Computed values

diiron trisulfide(0001) surface [R-3c], t_film = 6.9 Å by PBEsol (remark: doubtful) -> surface energy γ 1.5 J/m2
NaAu2CdGe2(100) surface [Imm2], t_film = 4.3 Å by PET-OMat-S (machine-learned potential) -> surface energy γ 0.5 J/m2
Cd2Hg2SeTe3(11-20) surface [R3m], t_film = 4.6 Å by PET-OMAD-S (machine-learned potential) -> surface energy γ 0.2 J/m2
Ga3Te2S, sheet by r2SCAN -> formation enthalpy -0.5 eV atom⁻¹